DFT results

According to r²SCAN on r²SCAN+rVV10 geometries, a surface O atom (bonded to 2 Ta, and to Ti of the adsorbate; 2.6 Å below the adsorbate-free surface's top heavy atom) beside the adsorbed product of the step O-Ti(OiPr)3* + H2O → O-Ti(OH)(OiPr)2* + iPrOH (earlier: Ti(OiPr)4 binds at O-H and loses OiPr as iPrOH) on amorphous Ta2O5 bearing 4.7 OH groups per square nanometer (surface coverage 0.79 nm⁻²) (remark: one small patch, and a learned potential made the glass; the surface is metastable, as it has a lower form; the product may have lower forms) has a ground-state QTAIM charge of O of -1.18 e and a final-state partial charge on O from Bader analysis, including the charge of the core hole of -0.73 e. At the r2SCAN level, a complex of Sr substituting for Hf and Sr substituting for Hf in ordered Hf0.5Zr0.5O2 (Pc, No. 7) (polar orthorhombic phase, Hf and Zr in alternate (001) planes, charge -2, atom: O with 1 O at 1.50 Å, 1 Zr at 2.11 Å, 2 Sr at 2.34 to 2.47 Å and 1 Hf at 2.81 Å, 2.3 Å from the defect) shows an O Bader charge q (ground state) of -0.72 e and an O Bader charge variation ΔQ with respect to the perfect lattice of 0.60 e. At the r²SCAN on r²SCAN+rVV10 geometries level, a surface O atom (bonded to H and 2 Al; donating an H bond to O; 2.5 Å below the adsorbate-free surface's top heavy atom) beside intact adsorbed W(CO)6 on amorphous Al2O3 bearing 7.2 OH groups per square nanometer (surface coverage 0.90 nm⁻²) (remark: one small patch, and a learned potential made the glass; the surface is metastable, as it has a lower form; a bond of the surface opens) shows a ground-state QTAIM charge of O of -1.57 e and a final-state partial charge on O from Bader analysis, including the charge of the core hole of -0.90 e. According to r2SCAN, an added O atom (bonded to 5 Ti at 2.00 to 2.31 Å; in the electrode's outer plane) at O on N's site (in the electrode's outer plane) in a stack of amorphous ZrO2 between TiN(001) electrodes with 5.2 more O per nm² (remark: one small model of the interface) has a ground-state QTAIM charge of O of -1.34 e. According to r²SCAN on r²SCAN+rVV10 geometries, an O atom (in C10H10O3Sc; bonded to 2 O) of the adsorbed product of the step O-Sc(C5H5)2* + O3 → O-Sc(C5H5)(C5H5O3)* (earlier: ScCp3 binds at O-H and loses Cp as CpH) on α-cristobalite SiO2(101) with 4.9 single silanols per nm² (coverage 0.61 per nm²) (remark: the product may have lower forms) has a ground-state QTAIM charge of O of -0.07 e. At the r2SCAN level, Hf on Y's site next to interstitial O in cubic Y2O3 (Ia-3) (charge -1, on the Y site with 6 O at 2.25 to 2.33 Å) shows a Bader atomic charge at a single O site (distance to defect centre: 1.0 Å) of -1.36 e, an O Bader charge (mean of 3 atoms, 2.1 Å from defect centre) of -1.41 e, a Bader atomic charge at a single O site (distance to defect centre: 2.7 Å) of -1.45 e, an Y Bader charge (mean of 3 atoms, 2.8 Å from defect centre) of 2.22 e, a Bader atomic charge at a single O site (distance to defect centre: 3.0 Å) of -1.45 e and a Bader atomic charge at a single O site (distance to defect centre: 3.3 Å) of -1.45 e. At the r²SCAN on r²SCAN+rVV10 geometries level, a surface O atom (bonded to 4 La; 0.7 Å below the adsorbate-free surface's top heavy atom) beside intact adsorbed aniline on unfunctionalized (0001) face of hexagonal La2O3 (surface coverage 0.83 nm⁻²) (remark: a little less sure, as it converged slowly) shows a final-state partial charge on O from Bader analysis, including the charge of the core hole of -0.85 e. According to r²SCAN on r²SCAN+rVV10 geometries, an O atom (in C4H10O3P; bonded to P, and to Hf of the surface) of reacted BuPO3H2 (split into C4H10O3P (on Hf) and H (on O)) on amorphous HfO2 bearing 6.7 OH groups per square nanometer (surface coverage 0.42 nm⁻²) (remark: one small patch, and a learned potential made the glass; other products may be lower) has a ground-state QTAIM charge of O of -1.48 e, a final-state partial charge on O from Bader analysis, including the charge of the core hole of -0.84 e and an adsorbate Bader electron gain in the core-hole state (overstates charge transfer) of 0.21. According to r2SCAN, one additional O atom incorporated in an amorphous NbN matrix (in one cell, at the highest saddle of the easiest endless path, with nearby atoms Nb 1.97, Nb 2.06, Nb 2.10, Nb 2.35 Å away) (remark: a learned potential made the glass) has a QTAIM charge on O of -1.25 e, an approximate partial volume of O of 14.0 Å3 and a maximum host-atom displacement (N atom) of 0.92 Å. At the r²SCAN on r²SCAN+rVV10 geometries level, an O atom (in CO; bonded to C; one of 2 alike) of the adsorbed product of the step W(CO)5* → W(CO)4* + CO* (earlier: W(CO)6 dissociates at its bond to CO) on clean Al(111) (surface coverage 0.91 nm⁻²) (remark: the product may have lower forms) shows a ground-state QTAIM charge of O of -1.11 e, a final-state partial charge on O from Bader analysis, including the charge of the core hole of -0.73 e, an adsorbate Bader electron gain in the core-hole state (overstates charge transfer) of 1.14 and an initial-state ΔBE(O 1s) range across like atoms (max − min) of 0.13 eV. At the r²SCAN on r²SCAN+rVV10 geometries level, an O atom (in CH2O; bonded to C, and to 2 Pt of the surface) of the adsorbed product of the step OMe* → H2C=O* + H* (earlier: OMe is adsorbed alone) on bare Pt(111) (coverage 0.94 per nm²) (remark: the program warned about the relaxation's electronic state; the product may have lower forms) shows a ground-state QTAIM charge of O of -0.94 e, a final-state partial charge on O from Bader analysis, including the charge of the core hole of -0.69 e and an adsorbate Bader electron gain in the core-hole state (overstates charge transfer) of 0.79. At the r²SCAN on r²SCAN+rVV10 geometries level, an O atom (in C2H4O2; bonded to C, and to Si of the surface) of reacted acetic acid (inserted into a surface Si-Si bond) on bare Si(111), with adatoms and rest atoms (2×2) (coverage 0.65 per nm²) (remark: the real surface's full reconstruction is left out; other products may be lower) shows a ground-state QTAIM charge of O of -1.38 e, a final-state partial charge on O from Bader analysis, including the charge of the core hole of -0.82 e and an adsorbate Bader electron gain in the core-hole state (overstates charge transfer) of 0.37. At the r2SCAN level, a complex of the O vacancy and F substituting for O in cubic scandia (Ia-3, No. 206) (defect charge of +1) (remark: leaves out electrons in basins with no nucleus) shows an O Bader charge (mean of 3 atoms, 3.2 Å from defect centre) of -1.38 e, a Bader atomic charge at a single O site (distance to defect centre: 3.3 Å) of -1.38 e, a Bader atomic charge at a single Sc site (distance to defect centre: 3.6 Å) of 2.08 e, a Bader atomic charge at a single Sc site (distance to defect centre: 3.8 Å) of 1.90 e, a Bader atomic charge at a single O site (distance to defect centre: 3.9 Å) of -1.39 e and a Bader atomic charge at a single O site (distance to defect centre: 4.1 Å) of -1.40 e. According to r2SCAN, Cd substituting for Mg in B1 magnesia (defect charge of 0) has an O Bader charge (mean of 6 atoms, 2.2 Å from defect centre) of -1.59 e, a Mg Bader charge (mean of 9 atoms, 3.0 Å from defect centre) of 1.67 e and a Mg Bader charge (mean of 6 atoms, 4.2 Å from defect centre) of 1.67 e. According to r2SCAN, an added O atom (bonded to 5 Ta at 2.18 to 2.59 Å; in the electrode's outer plane) at O on N's site (in the electrode's outer plane) in a stack of TaN(001)/amorphous SiO2/TaN(001) with an excess of 4.0 O atoms nm⁻² (remark: one small model of the interface) has a ground-state QTAIM charge of O of -1.40 e. According to r2SCAN, a complex of B substituting for Be and B substituting for Be in wurtzite beryllia (P63mc, No. 186) (defect charge of -2) (remark: leaves out electrons in basins with no nucleus) has a Bader atomic charge at a single O site (distance to defect centre: 1.5 Å) of -1.68 e, a Bader atomic charge at a single O site (distance to defect centre: 1.7 Å) of -1.68 e, a Bader atomic charge at a single Be site (distance to defect centre: 1.9 Å) of 1.69 e, a Bader atomic charge at a single Be site (distance to defect centre: 2.0 Å) of 1.72 e, a Bader atomic charge at a single Be site (distance to defect centre: 2.3 Å) of 1.72 e and an O Bader charge (mean of 2 atoms, 2.4 Å from defect centre) of -1.70 e. According to r2SCAN, a complex of P substituting for Si and B substituting for Si in zircon-type hafnium orthosilicate (charge 0, atom: O with 1 P at 1.54 Å and 2 Hf at 2.22 to 2.32 Å, 1.5 Å from the defect) has an O Bader charge q (ground state) of -1.48 e and an O Bader charge variation ΔQ with respect to the perfect lattice of 0.00 e. At the r²SCAN on r²SCAN+rVV10 geometries level, a surface O atom (bonded to Ti, and to Si of the adsorbate; accepting an H bond from O; 0.1 Å above the adsorbate-free surface's top heavy atom) beside the adsorbed product of the step O-H* + SiCl4 → O-SiCl3* + HCl on OH-terminated anatase TiO2(001) (4.7 terminal OH nm⁻²) (surface coverage 0.78 nm⁻²) (remark: the real surface's full reconstruction is left out; the product may have lower forms) shows a ground-state QTAIM charge of O of -1.42 e and a final-state partial charge on O from Bader analysis, including the charge of the core hole of -0.85 e. According to r²SCAN on r²SCAN+rVV10 geometries, a surface O atom (bonded to 3 Zr, and to Zr of the adsorbate; 1.9 Å below the adsorbate-free surface's top heavy atom) beside the adsorbed product of the step O-H* + (O)2Zr(NMe2)2* → (O)3Zr(NMe2)* + HNMe2 (earlier: Zr(NMe2)4 binds at O-H and loses NMe2 as HNMe2, then the grafted group loses NMe2 as HNMe2 to another O-H) on hydroxylated m-ZrO2(-111) slab with 4.5 bridge-bonded OH per nm² of surface (surface coverage 0.75 nm⁻²) (remark: the product may have lower forms) has a ground-state QTAIM charge of O of -1.33 e and a final-state partial charge on O from Bader analysis, including the charge of the core hole of -0.83 e. According to r2SCAN, an O atom (bonded to 3 Hf at 1.98 to 2.45 Å; 2.7 Å from the defect's centre; 2.6 Å into the amorphous HfO2 from the electrode's outer plane) at a Ti vacancy (in the electrode's outer plane against the amorphous HfO2) in a stack of MIM capacitor with TiN(001) electrodes, amorphous HfO2 and amorphous SiO2 dielectrics and 1.7 added O per nm² (remark: one small model of the interface; the stack has a lower, rebuilt form) has a ground-state QTAIM charge of O of -1.31 e and an occupancy gain of the atom carrying the core hole (states within about ±1 eV of E_F) of 0.00. According to r²SCAN on r²SCAN+rVV10 geometries, an O atom (in C7H12NOZr; bonded to H and Zr) of the adsorbed product of the step O-Zr(C5H5)(NMe2)2* + H2O → O-Zr(C5H5)(NMe2)(OH)* + HNMe2 (earlier: ZrCp(NMe2)3 binds at O-H and loses NMe2 as HNMe2) on amorphous InGaZnO4 bearing 6.9 OH groups per square nanometer (surface coverage 0.86 nm⁻²) (remark: one small patch, and a learned potential made the glass; the surface is metastable, as it has a lower form; the product may have lower forms) has a ground-state QTAIM charge of O of -1.28 e, a final-state partial charge on O from Bader analysis, including the charge of the core hole of -0.79 e and an adsorbate Bader electron gain in the core-hole state (overstates charge transfer) of 0.19. According to r²SCAN on r²SCAN+rVV10 geometries, an O atom (in C6H14O3V; bonded to V) of the adsorbed product of the step N-H* + VO(OiPr)3 → N-VO(OiPr)2* + iPrOH on β-Si3N4(0001) surface with 6.0 NH2 and 6.0 NH groups per nm² (surface coverage 0.67 nm⁻²) (remark: the product may have lower forms; less sure, as electrons probably drifted into a level that the hole pulls down) has a final-state partial charge on O from Bader analysis, including the charge of the core hole of -0.53 e and an adsorbate Bader electron gain in the core-hole state (overstates charge transfer) of 0.36. According to r2SCAN, a complex of Sr substituting for La and N substituting for O in rhombohedral perovskite LAO (defect charge of +2) has a Bader atomic charge at a single O site (distance to defect centre: 2.7 Å) of -1.58 e, a Bader atomic charge at a single La site (distance to defect centre: 2.9 Å) of 2.13 e, an O Bader charge (mean of 3 atoms, 3.3 Å from defect centre) of -1.57 e, a Bader atomic charge at a single O site (distance to defect centre: 3.5 Å) of -1.56 e, a Bader atomic charge at a single O site (distance to defect centre: 3.6 Å) of -1.57 e and a Bader atomic charge at a single O site (distance to defect centre: 3.7 Å) of -1.57 e. According to r²SCAN on r²SCAN+rVV10 geometries, an O atom (in C2CoNO3; bonded to N) of reacted Co(CO)3(NO) (split into C2CoNO3 (on Ir) and CO (on Ir)) on clean Ir(111) (surface coverage 0.98 nm⁻²) (remark: other products may be lower) has a ground-state QTAIM charge of O of -0.47 e, a final-state partial charge on O from Bader analysis, including the charge of the core hole of -0.46 e and an adsorbate Bader electron gain in the core-hole state (overstates charge transfer) of 0.98. At the r2SCAN level, Na on Zn's site next to S on O's site in wurtzite ZnO (P63mc) (charge +1, atom: O with 1 S at 1.73 Å, 2 Zn at 2.06 to 2.08 Å and 1 Na at 2.19 Å, 1.6 Å from the defect) shows an O Bader charge q (ground state) of -1.15 e and an O Bader charge variation ΔQ with respect to the perfect lattice of 0.12 e. At the r²SCAN on r²SCAN+rVV10 geometries level, a surface O atom (bonded to Ga, and to W of the adsorbate; 0.1 Å below the adsorbate-free surface's top heavy atom) beside the adsorbed product of the step O-H* + WF6 → O-WF5* + HF on GaAs (110) face with all top gallium sites singly occupied by OH and all top arsenic sites singly occupied by hydrogen (surface coverage 0.74 nm⁻²) (remark: the surface is metastable, as it has a lower form; the product may have lower forms; less sure, as electrons probably drifted into a level that the hole pulls down) shows a final-state partial charge on O from Bader analysis, including the charge of the core hole of -0.69 e. According to r2SCAN, one additional O atom incorporated in an amorphous W39Si23N38 matrix (in one cell, at the highest saddle of the easiest endless path, with nearby atoms Si 1.70, Si 1.81, N 2.34 Å away) (remark: a learned potential made the glass) has a QTAIM charge on O of -1.57 e, an approximate partial volume of O of 5.2 Å3 and a maximum host-atom displacement (Si atom) of 0.98 Å. According to r²SCAN on r²SCAN+rVV10 geometries, an O atom (in C6H5CoO; bonded to C, and to Ti of the surface) of the adsorbed product of the step CoCp(CO)2 → Co(C5H5)(CO)* + CO* on bare TiN(100) (coverage 0.86 per nm²) (remark: the product may have lower forms) has a ground-state QTAIM charge of O of -1.27 e, a final-state partial charge on O from Bader analysis, including the charge of the core hole of -0.79 e and an adsorbate Bader electron gain in the core-hole state (overstates charge transfer) of 0.67. At the r2SCAN level, a complex of the Cu vacancy and Zn substituting for Cu in Cu2O (copper(I) oxide) (Pn-3m, No. 224) (charge 0, atom: O with 3 Cu at 1.86 to 1.87 Å and 1 Zn at 2.02 Å, 1.6 Å from the defect) shows an O Bader charge q (ground state) of -1.13 e and an O Bader charge variation ΔQ with respect to the perfect lattice of -0.03 e. At the r²SCAN on r²SCAN+rVV10 geometries level, a surface O atom (bonded to 3 In, and to Si of the adsorbate; 0.2 Å above the adsorbate-free surface's top heavy atom) beside reacted SiF4 (split into F3Si (on O) and F (on In)) on bare (111) surface of cubic bixbyite In2O3 (surface coverage 0.56 nm⁻²) (remark: other products may be lower) shows a ground-state QTAIM charge of O of -1.50 e and a final-state partial charge on O from Bader analysis, including the charge of the core hole of -0.89 e. According to r2SCAN, Al on Ga's site next to In on Ga's site in β-Ga2O3 (C2/m) (charge 0, on the Ga site with 6 O at 1.94 to 2.07 Å, atom: O with 1 Ga at 1.83 Å, 1 Al at 1.86 Å and 1 In at 2.10 Å, 1.9 Å from the defect) has an O Bader charge q (ground state) of -1.39 e and an O Bader charge variation ΔQ with respect to the perfect lattice of -0.09 e. At the r2SCAN level, an extra O atom in amorphous Ru50Ti50 (in one cell, at the most stable site, with nearby atoms Ti 1.92, Ti 1.98, Ti 2.06, Ti 2.09 Å away) (remark: a learned potential made the glass) shows a QTAIM charge on O of -1.31 e, an approximate partial volume of O of 5.5 Å3 and a maximum host-atom displacement (Ru atom) of 1.32 Å.